the aqueous reaction of water with the SiO$_2$ model cluster Si(OH)$_2$F-OSiH$_3$ that breaks the Si–O bond (in neat water with 6 additional explicit waters, associative route) was studied in r2SCAN-D4/SMD//B3LYP-D4 (remark: this method missed its lab check), where its Gibbs free energy barrier at 25 °C (largest rise from the reactants or any preceding minimum) equals 42.2 kJ/mol and its log10(k$_{Eyring}$/s⁻¹) per bond at 25 °C in pure water equals 5.4.
Within RPBE, N grain-boundary diffusion in fcc Ir along the Σ5 (310)[001] symmetric tilt boundary (remark: the same calculation in r2SCAN missed its lab check) is found to have a N interstitial migration barrier along [001] of 0.82 eV and a N interstitial migration barrier along [1-30] of 0.88 eV.
The band of the skeletal bend at CH bonded to two C and Ru (mixed with the skeletal bend at Ru bonded to six C and N; skeletal bend at C bonded to O and Ru; the lower in wavenumber of 2 such; 2 modes per cell) at the reacting site after the step Ru(chd)(CO)3 → Ru(chd)(CO)2* + CO (chd = 1,3-cyclohexadiene) on β-Si3N4(0001) with 6.0 NH2 and 6.0 NH per nm² (1.5 nm² cell) was studied in DFT-PBEsol (remark: not checked against measurements; the product may have lower forms), where its I$_{IR}$ per cell (E ⊥ surface) equals 5.0 km/mol.
S on Ge's site next to a vacancy of Ge in diamond-cubic Ge [Fd-3m] (at the measured lattice, charge -1, spin 1/2, about Cs symmetry, nucleus: Ge with 4 Ge at 2.45 to 2.46 Å, 4.28 Å from the atom with the most spin, mean of 2 alike) was studied in r2SCAN on HSE06 geometries (remark: probably depends on the cell's size; sensitive to the k-mesh; the isotropic part lacks core polarization), where its ⁷³Ge Fermi contact hyperfine interaction equals -5.45 MHz and its anisotropic ⁷³Ge hyperfine coupling constant b (A∥ = a + 2b) equals -1.29 MHz.
a single B adatom on bare CoSi2(111), ending in a Si-Co-Si trilayer was studied in transition-state theory on r2SCAN+rVV10 (remark: this method missed its lab check on barriers; it lies within the top layers, so is no ordinary adatom), where its per-path rate constant for hopping in the lowest-barrier direction at 25 °C equals 3.4e-08 s⁻¹, its per-path rate constant for hopping in the lowest-barrier direction at 100 °C equals 0.00040 s⁻¹, its per-path rate constant for hopping in the lowest-barrier direction at 250 °C equals 18 s⁻¹ and its per-path rate constant for hopping in the lowest-barrier direction at 400 °C equals 6700 s⁻¹.
Within DFT (LDA), rock-salt MgO:Y with 4 Y substituting for Mg and 2 Mg vacancies, 16 formula units (stress-free C2 cell, most stable ordering found, pseudocubic frame with a ≤ b ≤ c) (remark: the same calculation in PBEsol on the r2SCAN+rVV10 structure missed its lab check) is found to have a clamped-ion permittivity ε$_∞$,a of 3.56, a high-frequency dielectric constant along b of 3.60 and an optical permittivity ε$_∞$ along c of 3.60.
Within r2SCAN+rVV10, the band of the O-H stretch of OH bonded to two Zr (one mode per cell) at the reacting site after the step O-H* + MoO2Cl2 → O-MoO2Cl* + HCl on hydroxylated (001)-oriented monoclinic ZrO$_2$ surface with 7.5 × 10¹⁴ bridging OH/cm² (in-plane cell area of 1.1 nm²) (remark: not checked against measurements; the product may have lower forms) is found to have an I$_{IR}$ per cell (E ⊥ surface) of 30 km/mol.
Within HSE06 on r2SCAN geometries, C_As substitutional defect at a 30° Shockley partial with As core in boron monoarsenide [F-43m, No. 216] (Burgers vector 1/6⟨112⟩, line along ⟨110⟩, glide plane (111), core structure: glide set, with its core atoms paired along the line, one defect per 13.5 Å of line) (remark: not checked against measurements) is found to have a thermodynamically stable defect charge state at the core, midgap Fermi level of -1 e and a lowest-formation-energy charge state in the bulk crystal, E$_F$ at midgap of -1 e.